DFT results

- trigonal BaSrGa₂Si₂ in P3̄m1: r²SCAN incompressibility 56 GPa
- monoclinic HfTa₄Mo in C2/m: r²SCAN formation energy from the elements 0.01 eV atom⁻¹